Calculated properties

compound  symmetry  case  functional  remark  result
HfV₄S₅Se₅  No. 156  under 2 GPa  PBE+D3(BJ)  -  DOS near EF (about ±0.4 eV) 0.599 states/eV per atom; maximum local spin moment 0.851 μB
Y₅Si₃C  No. 193  [11̄00] axis strained uniaxially by +2.4%  r2SCAN meta-GGA  doubtful: the average over energy may be far from the value at the Fermi level itself, and can even change the other way  DOS near EF (about ±0.4 eV) 0.503 states/eV per atom